Computed values

V9Hg2B16 (R-3m, rhombohedral) was studied in r2SCAN meta-GGA, where its mass per unit volume equals 7.10 g/cm^3, its E_hull (compound itself excluded from the hull) equals 61 meV/atom, its cohesive energy Ec equals 5.94 eV atom⁻¹ and its DOS at the Fermi level equals 0.44 per eV per atom.